DFT results

formula  space group  case  functional  remark  result
cubic La3Hg3Bi4  #220  -  r²SCAN  -  volume 30.7 A^3/atom
MoCu  Pnma  -  HSE06  doubtful: it includes the strain energy of another functional's geometry  formation energy per atom 0.36 eV per atom
fergusonite lutetium orthoniobate  #15  uniaxial strain ε = -1% along [010]  r2SCAN+SOC  -  volume 11.8 A^3/atom
Te2Se  P63mc  +3% uniaxial strain along [0001], other dimensions held  revM11  -  calculated minimum direct band gap 4.531 eV
Ba2Ru3O8  C2/m  -  MACE-MPA-0 (machine-learned potential)  without LO-TO splitting  highest optical phonon frequency at Γ 515 cm^-1
pyrochlore indium pyrosilicate  -  +1% biaxial strain parallel to (001)  GAM  -  m_e* 0.27 m_0
WNi2  I4/mmm  on the lattice of NbNi2  PBEsol  -  elastic constant C44 91.39 GPa
C18H10F3NO6S4  P-1  at 1 GPa  r2SCAN+D3(BJ)  doubtful: the cell isn't fully relaxed  lowest zone-center optical phonon frequency (negative if imaginary) 17.81 cm^-1